WC run on W3Mo2Si10 in Fmmm finished: E_f = -0.47 eV/atom
rSCAN run on lanthanum yttrium oxide in P21/m (remark: doubtful: it includes the strain energy of another functional's geometry) finished: E_f = -3.80 eV/atom
SevenNet-0 (machine-learned potential) run on HgAg3 in Pm-3m finished: E_f = 0.02 eV/atom
r2SCAN run on tetragonal SrTiO3 in I4/mcm (remark: doubtful: it includes the strain energy of another functional's geometry) finished: E_f = -3.46 eV/atom [experiment: SrTiO3 (Pm-3m): formation enthalpy = -1672.4 kJ/mol (298 K)]
LDA run on gamma-brass Au5Cd8 (remark: doubtful: it includes the strain energy of another functional's geometry) finished: E_f = -0.14 eV/atom
r2SCAN run on Y2C2IBr, sheet (remark: doubtful: it includes the strain energy of another functional's geometry) finished: E_f = -1.28 eV/atom
r2SCAN run on TaNbAs3P in Cm (remark: doubtful: it includes the strain energy of another functional's geometry) finished: E_f = -0.62 eV/atom
PBE run on Sn3S5Se in R3 (remark: doubtful: it includes the strain energy of another functional's geometry) finished: E_f = -0.37 eV/atom
r2SCAN run on hexagonal cesium magnesium trichloride in P63/mmc (remark: doubtful: it includes the strain energy of another functional's geometry) finished: E_f = -2.28 eV/atom
r2SCAN run on ScGaZnO4 in R3m finished: E_f = -2.59 eV/atom
r2SCAN run on HfTiZr2O8 in C222 (remark: doubtful: it includes the strain energy of another functional's geometry) finished: E_f = -3.67 eV/atom
r2SCAN+rVV10 run on Fe3Ni2 in C2/m (remark: doubtful: it includes the strain energy of another functional's geometry) finished: E_f = -0.03 eV/atom